Simulation summary

crystal; symmetry; method; ΔEf [eV/atom]; experimental value
Sc2Zn2Al; No. 71; r2SCAN; -0.4; -
Ag4HgCl8; P-1; r2SCAN+rVV10; -0.6; -
ScPdSn4; No. 140; r2SCAN; -0.3; -
CuIn5Se8; No. 5; r2SCAN+rVV10; -0.6; -
PbWO3(SeO3); No. 2; r2SCAN; -1.7; -
NpHf2Se6; C2/m; r2SCAN+rVV10; -1.5; -
Y3Sc2Rh3; No. 63; r2SCAN; -0.8; -
Rb2AgMnS4; No. 70; r2SCAN+rVV10; -0.8; -
Rb2Hg2ThI6; No. 12; r2SCAN+rVV10; -1.2; -
LaUCd2Sb2O2; P4mm; r2SCAN; -1.7; -
Sr2AlO3F; No. 129; r2SCAN; -3.4; -
La6FeTe2; No. 189; r2SCAN+rVV10; -0.8; -
γ′-Fe4N; Pm-3m; r2SCAN; -0.1; formation enthalpy -11.1 kJ/mol, or -0.023 eV/atom (γ', 298 K)
Hf3Au4Al2; No. 12; r2SCAN; -0.6; -
La3MgIn3; No. 12; r2SCAN; -0.6; -
NaLiMnCl6; No. 149; r2SCAN+U; -1.5; -
LaIrPtGe2; P4/nmm; r2SCAN; -1.0; -
Y5Ni2In4; No. 55; r2SCAN; -0.6; -
KTl2AsCl6; No. 148; r2SCAN+rVV10; -1.3; -
Rb3CaAs2O6; No. 164; r2SCAN; -1.9; -
Cs4Pm3BiS8; No. 166; r2SCAN+rVV10; -1.8; -
Hf2FeZn; No. 123; r2SCAN; -0.2; -
TaFeGa; No. 74; r2SCAN; -0.3; -
Fr2HgPo2; No. 12; r2SCAN+rVV10; -0.7; -
NaCrBr4; No. 12; r2SCAN+U+rVV10; -1.2; -
Ba3PtSn3; No. 12; r2SCAN; -0.8; -
Sc5Cu; C2/m; r2SCAN; 0.0; -
RbFe(SO4)2; C2/m; r2SCAN+U; -1.8; -
CuZnP2O7; No. 14; r2SCAN; -2.0; -
YMO; No. 11; r2SCAN+U; -3.0; -
Co3NiAs4; Pm; r2SCAN; -0.2; -
KNpS2; No. 166; r2SCAN+rVV10; -1.9; -